Crystal	Space group	Case	Theory	Remark	Result
magnesium carbodiimide	R-3m, No. 166	Co dopant on a Mg site, site fraction 1/16	r2SCAN+rVV10	-	net spin magnetization integrated over the cell 3 Bohr magnetons; maximum spin magnetic moment on a single atom 2.601 Bohr magnetons
WTi3C4	I4/mmm, No. 139	Re dopant on a W site, site fraction 1/4	TM	doubtful: it includes the strain energy of another functional's geometry	substitution energy 0.98 eV
Sc2ZrN3 (001)	Immm, No. 71	14.3 Å thick	r2SCAN meta-GGA	-	DOS within ~0.2 eV of EF 0.281 states/eV per atom
TaNb2MoC2	P3m1, No. 156	Zr dopant on a Ta site, site fraction 1/4	SevenNet-0 (machine-learned potential)	-	substitution energy -0.15 eV